First-principles data

HfZr4VN6 [P3m1] by LDA (remark: not the ground state; doubtful) → density of states within about 0.4 eV of the Fermi level 0.460 states/eV per atom